DFT results

Calculations on ordered Hf0.5Ti0.5TaSi2 in Pmmm, no. 47 (at the lattice parameters of HfTiV2Si4) with rMS-RPBEl yield a theoretical bandgap of 0.00 eV. With evGW0@r²SCAN, we obtain for GaCuCl4 in I-4, no. 82 a theoretical bandgap of 4.23 eV. With HSE06+D3(BJ), we obtain for C16H14IN3S2 in P1, no. 1 a theoretical bandgap of 3.53 eV. Calculations on Ti2La2O5Se2 in I4/mmm, no. 139 (at the lattice parameters of La2Hf2O5Se2) with B3PW91 yield a theoretical bandgap of 1.73 eV. With DFT-r2SCAN, we obtain for Pd6AuCu3 in C2, no. 5 (at the lattice parameters of Cu3AuAg6) a theoretical bandgap of 0.00 eV. With rSCAN, we obtain for PbO2 in Fm-3m a theoretical bandgap of 0.00 eV. Measurements on PbO2 (β, P42/mnm) find an optical gap of 1.7 eV. Calculations on AlCd2NS2 in Cmc21, no. 36 with GW (G0W0@r²SCAN) yield a theoretical bandgap of 2.74 eV. With DFT-HSE06, we obtain for BaAs3 in P21/c, no. 14 (at the lattice parameters of BaP3) a theoretical bandgap of 1.34 eV. Calculations on As4Te3 in R-3m, no. 166 ((0001) plane strained biaxially by +1.6%) with DFT-HSE06 yield a theoretical bandgap of 0.00 eV. With r²SCANh, we obtain for In3GaAl2As6 in Cm (+2.4% biaxial strain in the (001) plane) a theoretical bandgap of 1.01 eV. Calculations on La3Cd4 in Immm with r²SCAN+rVV10+SOC yield a theoretical bandgap of 0.00 eV. Calculations on Pd8Mn in I4/mmm, no. 139 (magnetic ordering: ferromagnetic) with DFT-r2SCAN yield a theoretical bandgap of 0.00 eV.